| crystal | case | theory | remark | shortest H–Cl distance between the molecule and an inhibitor (H in the molecule, Cl in the inhibitor) [Å] | z-position of the precursor Ru relative to the top heavy atom of the undisturbed layer [Å] | net QTAIM (Bader) charge of the adsorbed species [e] |
|---|---|---|---|---|---|---|
| amorphous Si3N4, surface groups: 4.3 NH2/nm² + 4.3 NH/nm² | tricarbonyl(trimethylenemethane)ruthenium adsorbed on a full inhibitor layer of dichlorodimethylsilane (bound by SiMe2Cl2 + H* → SiC2H6Cl* + HCl; 2.6 per nm²), less one molecule per cell,, 1.16 nm² cell | r²SCAN+rVV10 | one patch of a glass that a learned potential made; the slab has a lower form | 2.69 | 1.3 | -0.03 |